Relaxed structures from a DFT study of these cases:
- bis(cyclopentadienyl)dimethylhafnium adsorbed on a full inhibitor layer of butanethiol (bound by BuSH → C4H9S* + ½ H2; 6.1 per nm²) on bare Cu(111)
- the reaction HfCp2Me2 → Hf(C5H5)2Me* + Me* (HfCp2Me2 = bis(cyclopentadienyl)dimethylhafnium) at a full inhibitor layer of butanethiol (bound by BuSH → C4H9S* + ½ H2; 6.1 per nm²) on bare Cu(111)
- the reaction [C4H9S]* + HfCp2Me2 → Me* + [C4H9S]Hf(C5H5)2Me (HfCp2Me2 = bis(cyclopentadienyl)dimethylhafnium) at a full inhibitor layer of butanethiol (bound by BuSH → C4H9S* + ½ H2; 6.1 per nm²) on bare Cu(111)
- the reaction HfCp2Me2 → HfC11H13* + CH3* (HfCp2Me2 = bis(cyclopentadienyl)dimethylhafnium) at a full inhibitor layer of butanethiol (bound by BuSH → C4H9S* + ½ H2; 6.1 per nm²) on bare Cu(111)
- bis(cyclopentadienyl)dimethylhafnium adsorbed on a full inhibitor layer of butanethiol (bound by BuSH → C4H9S* + ½ H2; 6.1 per nm²), less one molecule per cell, on bare Cu(111)
- the reaction [C4H9S]* + HfCp2Me2 → Me* + [C4H9S]Hf(C5H5)2Me (HfCp2Me2 = bis(cyclopentadienyl)dimethylhafnium) at a full inhibitor layer of butanethiol (bound by BuSH → C4H9S* + ½ H2; 6.1 per nm²), less one molecule per cell, on bare Cu(111)
- the reaction HfCp2Me2 → Hf(C5H5)2Me* + Me* (HfCp2Me2 = bis(cyclopentadienyl)dimethylhafnium) at a full inhibitor layer of butanethiol (bound by BuSH → C4H9S* + ½ H2; 6.1 per nm²), less one molecule per cell, on bare Cu(111)
- the reaction HfCp2Me2 → HfC11H13* + CH3* (HfCp2Me2 = bis(cyclopentadienyl)dimethylhafnium) at a full inhibitor layer of butanethiol (bound by BuSH → C4H9S* + ½ H2; 6.1 per nm²), less one molecule per cell, on bare Cu(111)

They can include metastable forms and reference structures, such as a clean host or a free molecule. Learned potentials proposed many of the starting structures, and made any amorphous part.

A slab (C44Cu108H88HfS8, net moment 1 μB), relaxed in r2SCAN+rVV10 with the first 54 atoms held:
249
Lattice="13.0813 0 0 -6.5407 11.3288 0 0 0 32.5" pbc="T T F"
Cu 2.907 0 6
Cu 7.267 0 6
Cu 11.628 0 6
Cu 0.727 1.259 6
Cu 5.087 1.259 6
Cu 9.448 1.259 6
Cu -1.454 2.518 6
Cu 2.907 2.518 6
Cu 7.267 2.518 6
Cu 0.727 3.776 6
Cu 5.087 3.776 6
Cu 9.448 3.776 6
Cu -1.454 5.035 6
Cu 2.907 5.035 6
Cu 7.267 5.035 6
Cu -3.634 6.294 6
Cu 0.727 6.294 6
Cu 5.087 6.294 6
Cu -1.454 7.553 6
Cu 2.907 7.553 6
Cu 7.267 7.553 6
Cu -3.634 8.811 6
Cu 0.727 8.811 6
Cu 5.087 8.811 6
Cu -5.814 10.07 6
Cu -1.453 10.07 6
Cu 2.907 10.07 6
Cu 1.454 0 8.056
Cu 5.814 0 8.056
Cu 10.174 0 8.056
Cu -0.727 1.259 8.056
Cu 3.634 1.259 8.056
Cu 7.994 1.259 8.056
Cu 1.454 2.518 8.056
Cu 5.814 2.518 8.056
Cu 10.174 2.518 8.056
Cu -0.727 3.776 8.056
Cu 3.634 3.776 8.056
Cu 7.994 3.776 8.056
Cu -2.907 5.035 8.056
Cu 1.454 5.035 8.056
Cu 5.814 5.035 8.056
Cu -0.727 6.294 8.056
Cu 3.634 6.294 8.056
Cu 7.994 6.294 8.056
Cu -2.907 7.553 8.056
Cu 1.454 7.553 8.056
Cu 5.814 7.553 8.056
Cu -5.087 8.811 8.056
Cu -0.727 8.811 8.056
Cu 3.634 8.811 8.056
Cu -2.907 10.07 8.056
Cu 1.454 10.07 8.056
Cu 5.814 10.07 8.056
Cu 2.171 1.244 10.143
Cu 6.532 1.246 10.126
Cu 10.891 1.247 10.137
Cu -0.004 2.51 10.077
Cu 4.359 2.514 10.094
Cu 8.722 2.527 10.102
Cu 10.885 3.748 10.105
Cu 2.197 3.763 10.106
Cu 6.533 3.76 10.092
Cu -0.026 5.023 10.074
Cu 4.359 5.046 10.081
Cu 8.687 5.027 10.137
Cu -2.2 6.298 10.106
Cu 2.194 6.293 10.105
Cu 6.513 6.302 10.111
Cu -0.009 7.537 10.076
Cu 4.362 7.526 10.1
Cu 8.705 7.516 10.123
Cu -2.192 8.794 10.135
Cu 2.179 8.797 10.139
Cu 6.531 8.791 10.132
Cu -4.355 10.065 10.094
Cu 0.006 10.056 10.098
Cu 4.365 10.063 10.093
Cu -2.177 11.306 10.099
Cu 2.188 11.309 10.096
Cu 6.546 11.312 10.094
Cu 5.094 1.268 12.14
Cu 9.452 1.274 12.143
Cu 7.264 2.577 12.134
Cu 0.746 3.804 12.102
Cu 5.049 3.77 12.095
Cu -1.417 5.024 12.099
Cu 2.927 5.028 12.142
Cu 7.21 5.044 12.138
Cu 0.755 6.237 12.098
Cu -3.615 8.776 12.143
Cu 0.737 8.756 12.146
Cu 5.089 8.769 12.113
Cu -5.81 10.106 12.128
Cu -1.441 10.095 12.138
Cu 2.916 10.111 12.15
Cu 0.736 11.247 12.13
Cu 5.097 11.27 12.137
Cu 0.721 1.285 12.151
Cu -1.43 2.583 12.161
Cu 2.877 2.583 12.17
Cu 9.469 3.77 12.19
Cu -3.61 6.281 12.201
Cu 2.906 7.444 12.16
Cu -1.425 7.463 12.164
Cu 7.234 7.461 12.171
Cu -3.633 11.267 12.164
S 5.462 5.393 13.582
S 3.634 1.213 13.908
S 7.88 1.24 13.877
S 12.239 1.245 13.914
S -0.764 8.746 13.918
S 3.625 8.788 13.858
S 7.96 8.804 13.881
S 9.555 5.012 14.088
H 6.573 3.692 14.875
H -1.433 4.07 14.886
H -1.384 5.847 14.877
C 5.845 4.469 15.125
C -1.995 4.976 15.134
H 1.035 0.475 15.216
H 9.796 0.579 15.185
H 0.904 2.24 15.243
H 0.895 7.567 15.217
H -3.24 9.433 15.24
H 5.406 9.746 15.155
H -1.326 11.299 15.229
C 0.338 1.309 15.337
C 9.005 1.315 15.342
H 9.453 2.313 15.316
H -3.543 7.688 15.288
H 5.367 7.979 15.283
C 4.756 8.883 15.32
H 1.124 9.318 15.296
C 4.709 0.927 15.387
H 5.465 1.711 15.378
H 4.914 3.983 15.437
C 0.38 8.521 15.359
C -4.015 8.672 15.358
H 7.208 5.972 15.807
C 6.391 5.368 16.219
H 7.838 0.045 16.626
H 3.181 0.103 16.647
C 8.231 1.069 16.623
C -0.435 1.232 16.64
C -2.426 4.993 16.589
H 5.611 6.061 16.56
C -4.8 8.845 16.642
C 3.965 8.998 16.608
H -5.302 9.821 16.631
H 3.37 9.92 16.586
H 12.081 0.294 16.669
C 3.882 0.946 16.658
H 7.359 1.728 16.657
H 3.266 1.852 16.682
H 11.899 2.034 16.67
H -1.159 7.775 16.661
H 7.485 8.096 16.693
H 3.247 8.173 16.676
C -0.407 8.573 16.654
H -0.969 9.513 16.692
H 9.972 4.154 16.762
H -3.018 5.897 16.772
H 7.707 3.888 17.017
H -0.682 4.029 17.42
C 6.914 4.544 17.39
H -0.616 5.775 17.481
C -1.291 4.921 17.605
H 5.666 9.724 17.726
H 5.458 0.05 17.829
H 1.217 0.52 17.817
H 9.969 0.655 17.823
H 1.046 2.259 17.81
H 9.473 2.329 17.844
H 6.115 3.884 17.753
C 4.859 8.994 17.846
H -3.107 9.475 17.812
C 4.751 0.884 17.912
C 0.475 1.324 17.86
C 9.087 1.303 17.863
H 1.049 7.53 17.864
H -3.42 7.764 17.894
H 5.357 8.021 17.925
C 0.48 8.468 17.891
C -3.917 8.741 17.882
H 1.225 9.272 17.864
H 5.369 1.787 17.961
H 8.225 6.072 18.177
H 3.468 3.958 18.534
C 7.449 5.392 18.532
C -1.842 4.891 19.026
H 6.66 5.999 18.988
C 4.08 9.289 19.12
H 3.701 10.313 19.119
H 7.92 0.054 19.204
H 12.229 0.311 19.244
C 3.942 0.741 19.193
C 8.321 1.071 19.158
C -0.289 1.245 19.174
H 7.477 1.76 19.241
H 10.582 4.029 19.17
C 2.969 4.633 19.217
H -2.438 5.784 19.234
C -0.318 8.548 19.186
H 3.218 8.627 19.204
C -4.695 8.937 19.177
H -0.885 9.481 19.243
H -5.188 9.913 19.198
H -3.199 11.16 19.184
H 3.255 1.582 19.327
H -1.004 2.067 19.265
H 7.886 4.779 19.325
H 4.351 6.373 19.275
H -1.032 7.724 19.257
H 7.61 8.179 19.293
C 3.439 5.902 19.608
H 1.132 3.497 19.788
H -1.046 4.839 19.768
H 5.843 3.453 19.91
C 1.757 4.367 19.906
H 8.959 1.217 20.034
H 0.385 1.283 20.034
H 4.698 9.16 20.011
H 4.594 0.7 20.069
H 0.335 8.498 20.06
H -4.043 8.875 20.051
C 2.527 6.444 20.552
C 1.472 5.504 20.711
H 4.593 2.829 20.934
C 5.505 3.493 20.95
H 2.604 7.409 21.026
H 0.598 5.639 21.328
H 6.065 7.87 21.378
Cu 5.911 5.345 21.505
H 6.206 2.909 21.557
Hf 3.46 4.494 21.669
C 6.469 7.085 22.025
H 7.564 7.148 21.962
H 1.781 2.278 23.145
H 6.187 7.33 23.055
C 2.411 3.116 23.399
H 0.978 4.82 23.516
H 4.425 2.186 23.604
C 1.989 4.457 23.605
C 3.801 3.064 23.683
C 4.237 4.357 24.034
C 3.124 5.233 23.97
H 3.134 6.286 24.207
H 5.249 4.643 24.275
